1. amorphous-phase InGaZnO4, Zn atom (bonded to 4 O; 2.31 Å from the defect) at interstitial H (charge +1; as a hydroxyl; nearest metals Zn at 2.3 Å, Zn at 2.5 Å, In at 2.5 Å, In at 2.6 Å and In at 2.8 Å): HSE06 on r²SCAN geometries (remark: such values missed their lab check; a learned potential made the glass) ⁶⁷Zn quadrupolar coupling constant C_Q 28.3 MHz
2. a-InZnO (In:Zn = 1:1), Zn atom (bonded to 5 O; 3.64 Å from the defect) at an O vacancy (charge 0; the missing O was bonded to 3 In and 1 Zn; nearest metals In at 2.0 Å, In at 2.4 Å, Zn at 2.6 Å, In at 2.8 Å and Zn at 3.4 Å): LAK on r²SCAN geometries (remark: such values missed their lab check; a learned potential made the glass) ⁶⁷Zn quadrupolar coupling constant C_Q 8.7 MHz
3. a-InZnO (In:Zn = 1:3), Zn atom (bonded to 4 O; 2.36 Å from the defect) at interstitial H (charge +1; as a hydroxyl; nearest metals Zn at 2.4 Å, Zn at 2.5 Å, Zn at 2.5 Å, Zn at 2.5 Å and In at 2.6 Å): HSE06 on r²SCAN geometries (remark: such values missed their lab check; a learned potential made the glass) ⁶⁷Zn quadrupolar coupling constant C_Q -26.4 MHz